First-principles data

B3Sb2As [Imm2], ε_biax = +1.5% in the (001) plane, all other strains zero by DFT (PBEsol) (remark: doubtful) => static dielectric constant 12
MgZnO2 [P3m1], -1% (10-10) biaxial strain by r2SCAN meta-GGA => static dielectric constant 15
CaTiO3 [P4mm] by DFT (PBE) => static dielectric constant 21 [lab value: CaTiO3 (Pnma): static permittivity 160 (ceramic, at 1 kHz)]
Ga3Al2As4P [R3m] by DFT (PBE) (remark: doubtful) => static dielectric constant 14